Compound, Space group, System, Theory, Remark, Result
Ti2Si3C5, "P3m1, no. 156", "uniaxial [1-100] strain of +2.4%, laterally clamped", HSE03, -, calculated min. direct gap 1.678 eV
intermetallic Ti2PtAl5, "P2, no. 3", -, EAM (force field), -, Voigt–Reuss–Hill shear modulus 33.13 GPa; E_VRH 89.70 GPa; Poisson's ratio (Hill) 0.354; polycrystalline longitudinal elastic wave velocity v_l 5.201 km s⁻¹; S-wave velocity of the polycrystalline material 2.474 km s⁻¹; elastic-constant Debye temperature T_D 326.6 K
MgSiN2, "P3m1, no. 156", +1.5% biaxial strain parallel to (0001), RPBE, -, strain energy E_s 5.147 meV atom⁻¹; average in-plane stress (σ_xx + σ_yy)/2 (tensile > 0) 4.857 GPa
AlGa4P4As, "Imm2, no. 44", -, DFT-r2SCAN, -, calculated min. direct gap 1.760 eV
scandium indium nitride (Sc2InN3), "P-3m1, no. 164", +1% biaxial strain parallel to (0001), DFT (LDA), -, strain perpendicular to the (0001) plane -0.556 %
In7GaAs8, Pmm2, -, PET-OMAD-S (machine-learned potential), -, average volume per atom 27.6 A^3/atom
Ru2Ge3, P-4c2, -0.75% biaxial strain in the (001) plane, SevenNet-0 (machine-learned potential), -, strain energy E_s 0.876 meV atom⁻¹; average in-plane stress (σ_xx + σ_yy)/2 (tensile > 0) -1.124 GPa
Cu4In3GaO8, C2/m, -, DFT (LDA), -, E_f -1.33 eV atom⁻¹
yttrium scandium indium nitride (YSc4In2N7), "R3m, no. 160", -, DFT-PBEsol, -, average electron effective mass 0.47 mₑ
CdZnS2, P3m1, -, PET-OMat-S (machine-learned potential), -, average volume per atom 23.1 A^3/atom
Zr2NbMoC4, R3m, -, DFT-PBE, -, density of states within about 0.2 eV of the Fermi energy 0.345 states/eV per atom
intermetallic RuNi, "P4/mmm, no. 123", +3% strain applied along the [100] axis, DFT (LDA), -, calculated band gap 0.00 eV
HfSeS, "P3m1, no. 156", -, r2SCAN+D3(BJ), doubtful, unit-cell parameter c 12.20 Å
scandium aluminum nitride (ScAl5N6), "R3, no. 146", +3% biaxial strain parallel to (11-20), DFT (LDA), -, average volume per atom 11.2 A^3/atom
lithium strontium hafnium germanide (Li2SrHfGe2), "P-62m, no. 189", -, optB88-vdW, doubtful: it includes the strain energy of another functional's geometry, E_f -0.52 eV atom⁻¹
cadmium mercury zinc sulfide (CdHgZn2S4), "P3m1, no. 156", P = 6 GPa, DFT-PBE, -, calculated band gap 0.83 eV